r²SCAN ΔSCF on r²SCAN+rVV10 geometries run on amorphous SiO2 with 4.1 Si-CH3 per nm², Cl atom (bonded to Zr; Cl-Zr 2.34 Å; one of 2 alike) of intact adsorbed ZrCl4, coverage 0.69 per nm² (remark: not checked against measurements; one small patch, and a learned potential made the glass; at best metastable, as a reacted form is lower) finished: ΔBE(Cl 2p3/2) vs. Cl bonded to Zr in ZrCl4(g) = -2.34 eV, Cl 2p3/2 XPS shift due to initial-state effects, relative to Zr-bound Cl in ZrCl4 vapor = -1.64 eV, final-state contribution to the Cl 2p3/2 core-level shift relative to Cl bonded to Zr in gas-phase ZrCl4 = -0.70 eV